{"formula": "Ni2HfGe2", "sg": "I4/mmm", "case": "neutral Ge_Ni defect, 25-atom cell, μ_i = μ_i(pure element)", "xc": "AM05", "remark": "doubtful: it includes the strain energy of another functional's geometry", "defect formation enthalpy ΔH_f [eV]": 2.06}
{"formula": "Ti5Nb3C4", "sg": "Cm", "case": "neutral Nb vacancy (site 2 of 2), 24-atom cell, from the pure elements", "xc": "LDA", "remark": "doubtful: it includes the strain energy of another functional's geometry", "defect formation enthalpy ΔH_f [eV]": 4.40}
{"formula": "Ir2ZnGa", "sg": "Fm-3m", "case": "neutral Ir_Zn defect, 32-atom cell, μ_i = μ_i(pure element)", "xc": "GGA-PBEsol", "remark": "doubtful", "defect formation enthalpy ΔH_f [eV]": 1.88}
{"formula": "SiGe", "sg": "P21/m", "case": "neutral v_Ge defect (site 1 of 3), Ge-rich environment, 48 atoms per supercell", "xc": "N12", "remark": "doubtful: it includes the strain energy of another functional's geometry", "defect formation enthalpy ΔH_f [eV]": 4.32}
{"formula": "Ir2AuTe4", "sg": "Fd-3m", "case": "neutral v_Te defect, 56-atom cell, μ_i = μ_i(pure element)", "xc": "HSE", "remark": "doubtful: it includes the strain energy of another functional's geometry", "defect formation enthalpy ΔH_f [eV]": 2.83}
{"formula": "In3Ga2Al3N8", "sg": "Cmm2", "case": "neutral Al_Ga defect (site 1 of 2), 32-atom cell, μ_i = μ_i(pure element)", "xc": "mBEEF", "remark": "doubtful: it includes the strain energy of another functional's geometry", "defect formation enthalpy ΔH_f [eV]": -1.93}
{"formula": "Ba2ZrTiO6", "sg": "Fm-3m", "case": "neutral Ba_Ti defect, 40-atom cell, μ_i = μ_i(pure element)", "xc": "mBEEF", "remark": "doubtful: it includes the strain energy of another functional's geometry", "defect formation enthalpy ΔH_f [eV]": 10.08}
{"formula": "TiPtAuCu", "sg": "I-4m2", "case": "neutral Cu_Ti defect, 32-atom cell, μ_i = μ_i(pure element)", "xc": "r²SCAN+SOC", "remark": "doubtful: it includes the strain energy of another functional's geometry", "defect formation enthalpy ΔH_f [eV]": 1.31}
{"formula": "Ge5Si3", "sg": "Amm2", "case": "neutral Si interstitial, 48-atom cell, Ge-rich", "xc": "GGA-PBEsol", "remark": "doubtful: this method may have relaxed the cell to another structure than the given one", "defect formation enthalpy ΔH_f [eV]": 3.20}
{"formula": "K4RuN6O12", "sg": "R-3", "case": "neutral v_K defect (site 1 of 2), 46-atom cell, μ_i = μ_i(pure element)", "xc": "MACE-MPA-0 (machine-learned potential)", "defect formation enthalpy ΔH_f [eV]": 3.07}
{"formula": "RuCo3Ge3Si", "sg": "R3", "case": "neutral Si_Ru defect, 32-atom cell, μ_i = μ_i(pure element)", "xc": "BEEF-vdW", "remark": "doubtful: it includes the strain energy of another functional's geometry", "defect formation enthalpy ΔH_f [eV]": 2.54}
{"formula": "In3Se4", "case": "neutral v_In defect (6-fold site) in a sheet, In-rich environment, 28 atoms per supercell", "xc": "r²SCAN", "defect formation enthalpy ΔH_f [eV]": 0.65}
{"formula": "ThPtAl", "sg": "P31m", "case": "neutral v_Pt defect (6-fold site), 54-atom cell, μ_i = μ_i(pure element)", "xc": "MS-PBEl", "remark": "doubtful: it includes the strain energy of another functional's geometry", "defect formation enthalpy ΔH_f [eV]": 4.55}
{"formula": "LaInAl", "sg": "Pnma", "case": "neutral In-on-La antisite, 24-atom cell, from the pure elements", "xc": "HSE", "remark": "doubtful: it includes the strain energy of another functional's geometry", "defect formation enthalpy ΔH_f [eV]": 2.22}
{"formula": "Nb3Mo3CN5", "sg": "P3m1", "case": "neutral N vacancy (site 5 of 5), 48-atom cell, from the pure elements", "xc": "r²SCAN", "defect formation enthalpy ΔH_f [eV]": 2.06}
{"formula": "Ga3Al4As2Sb5", "sg": "P1", "case": "neutral v_Al defect (site 2 of 4), 28-atom cell, μ_i = μ_i(pure element)", "xc": "PBEsol+D3(BJ)", "remark": "doubtful: it includes the strain energy of another functional's geometry", "defect formation enthalpy ΔH_f [eV]": 2.49}
{"formula": "Sc2PAs", "sg": "P4/mmm", "case": "neutral H_i defect, 32-atom cell, μ_i = μ_i(pure element)", "xc": "GGA-PBEsol", "defect formation enthalpy ΔH_f [eV]": 0.52}
{"formula": "InGa3AlN5", "sg": "Imm2", "case": "neutral v_In defect, 50-atom cell, μ_i = μ_i(pure element)", "xc": "HSE", "remark": "doubtful: it includes the strain energy of another functional's geometry", "defect formation enthalpy ΔH_f [eV]": 5.76}
{"formula": "MnTiF6", "sg": "Fm-3m", "case": "neutral He interstitial, 32-atom cell, from the pure elements", "xc": "r²SCAN+rVV10", "defect formation enthalpy ΔH_f [eV]": -0.04}
{"formula": "Au5AgSi", "sg": "P4/mmm", "case": "neutral Ag interstitial, 28-atom cell, from the pure elements", "xc": "r²SCAN", "remark": "doubtful", "defect formation enthalpy ΔH_f [eV]": 0.90}
{"formula": "CaMnOS", "sg": "Cmc21", "case": "neutral Mn interstitial, 32-atom cell, from the pure elements", "xc": "GGA-PBEsol", "remark": "not the ground state", "defect formation enthalpy ΔH_f [eV]": 2.91}
{"formula": "Hf2TiNi4Si4", "sg": "Immm", "case": "neutral Si-on-Ni antisite, 33-atom cell, from the pure elements", "xc": "r²SCAN", "defect formation enthalpy ΔH_f [eV]": 1.83}
{"formula": "Ir2Rh3", "sg": "P-1", "case": "neutral Ir vacancy (next to 5 Ir and 7 Rh), 30-atom cell, Rh-rich", "xc": "r²SCAN", "defect formation enthalpy ΔH_f [eV]": 1.73}
{"formula": "PtAg15", "sg": "P-6m2", "case": "neutral Ag_i defect, Ag-rich environment, 32 atoms per supercell", "xc": "r²SCAN+SOC", "defect formation enthalpy ΔH_f [eV]": 3.50}